1. potassium trimolybdate (K2Mo3O10) (C2/c): r²SCAN+U density ρ 3.57 g/cm^3, signed distance to the hull of all other phases (positive above) -3 meV per atom [observed: density = 3.64 g/cm³ (single crystal, X-ray density, X-ray diffraction)]
2. LaAu2Si2 (I4/mmm): ab initio molecular dynamics (r²SCAN, at a learned potential's melting point) (remark: with its light atoms made heavier) atom-averaged self-diffusivity of the melt at the predicted melting point from first-principles molecular dynamics 1.6 10⁻⁵ cm²/s
3. NiSO4 (Cmcm): r²SCAN+U net spin moment 0.0 μB per atom
4. AlGeP (P3m1): derived from r²SCAN and from AFQMC on cohesion (with the RPA's size correction) volume-normalised AFQMC cohesive energy 0.1953 eV/Å³
5. KMgP (P4/nmm): r²SCAN+rVV10 density ρ 2.12 g/cm^3, signed distance to the hull of all other phases (positive above) -172 meV per atom, crystal binding energy relative to isolated atoms 2.91 eV per atom
6. NaBaAlH6 (F-43m): r2SCAN mean ΔE for complete H2 loss 1.05 eV per molecule, theoretical weight loss on complete H2 release 3.13 %
7. NiGeP (P21/c): r2SCAN density ρ 6.23 g/cm^3, signed distance to the hull of all other phases (positive above) 47 meV per atom, crystal binding energy relative to isolated atoms 4.25 eV per atom, electronic DOS g(EF) 0.13 per eV per atom
8. BaZn2O3 (Immm): r2SCAN mean atomic volume 13 Å³ per atom